DFT results

AgReO4 [I41/a], (123) surface | r²SCAN+rVV10 | E$_{surf}$: 0.45 J/m2
ordered GeTe$_{0.25}$Se$_{0.75}$ [R3m, no. 160], (11$\bar{2}$0) surface plane | r²SCAN+rVV10 | E$_{surf}$: 0.41 J/m2
CuCrO$_4$ (copper(II) chromate) [Cmcm, no. 63], (021) surface plane | r²SCAN+U | E$_{surf}$: 0.45 J/m2
hexagonal barium titanate, (11$\bar{2}$6) surface plane | r2SCAN | E$_{surf}$: 1.23 J/m2
CaRh2ZnP [P4/nmm], (112) surface | r2SCAN | E$_{surf}$: 1.09 J/m2
MgHf$_{14}$N$_{14}$Cl$_{14}$ [R$\bar{3}$, no. 148], (0001) surface plane | r2SCAN | E$_{surf}$: 0.12 J/m2
AcSe2 [P21/c], (100) surface | r²SCAN+rVV10 | E$_{surf}$: 0.64 J/m2
FeZr$_6$Br$_{12}$ [R$\bar{3}$, no. 148], (10$\bar{1}$0) surface plane | r²SCAN+rVV10 | E$_{surf}$: 0.27 J/m2
Ba$_6$Ca$_6$Mg(CO$_3$)$_{13}$ [R3, no. 146], (10$\bar{1}$1) surface plane | r2SCAN (remark: may be polar) | E$_{surf}$: 0.68 J/m2
PtGe$_3$O$_8$ [C2/m, no. 12], (001) surface plane | PBEsol (remark: may be polar) | E$_{surf}$: 1.36 J/m2
Rb$_2$Hf$_2$O$_5$ [C2/m, no. 12], (001) surface plane | r2SCAN | E$_{surf}$: 0.37 J/m2
NaBiS$_2$ (sodium bismuth sulfide) [Fd$\bar{3}$m, no. 227], (110) surface plane | r2SCAN | E$_{surf}$: 0.37 J/m2